Simulation summary

compound, symmetry, system, theory, atomic magnetic moment of silver [μB]
Ni, Fm3̄m, "Ag solute atom at the (111) surface, unreconstructed, with the B step (close-packed, with a triangular microfacet), on the vicinal (332) surface with terraces 11.3 Å wide, one Ag per 7.3 Å of step, with Ag in place of a top-layer Ni atom at the step's foot", r2SCAN+rVV10 on rescaled PBEsol geometries, 0.0